Computed values

- intermediate that forms as HCl cleaves the Zn–Se bond of an aqueous Zn(OH)(H2O)2-SeH cluster representing ZnSe, 3 further explicit waters, etchant at 1 mol/L, its parts already together, a path on which the metal first binds the new group; at this point: with the bond whole and a new group other than water on the metal: ωB97M-V/SMD//B3LYP-D4 Zn-Se WBO (bond to leaving group) 0.36, IAO atomic charge at the Zn centre 1.42 e, IAO atomic charge on the departing Se atom -0.76 e, Wiberg bond order of the new Zn–Cl bond 0.24